Simulation summary

amorphous HfO2 with 6.7 OH per nm², reaction Hf(NMe2)4 → HfC8H24N4(H)* (in which the surface's O-H bond parts, with what it took from the surface in brackets; Hf(NMe2)4 = tetrakis(dimethylamido)hafnium) at a full inhibitor layer of 1,2-ethanedithiol (bound by ethanedithiol + OH* → C2H5S2* + H2O; 3.3 per nm²), 1.19 nm² cell, gas at 10 Pa | transition-state theory on HSE06-D3(BJ)//r2SCAN+rVV10 (remark: not checked against measurements; one patch of a glass that a learned potential made; with estimated vibrations) | log10 of the surface reaction rate constant relative to the adsorbed state, k in s⁻¹, T = 250 °C 7.0
NH/TiN(111) (1 ML, adsorbed at the next-layer N sites), reaction MoF6 → MoF5* + F*, 0.93 nm² surface unit cell | optB88-vdW//r2SCAN+rVV10 (remark: r2SCAN+rVV10 missed its lab check on barriers; a structure isn't fully relaxed) | apparent barrier (transition state vs. separated reactants) -0.66 eV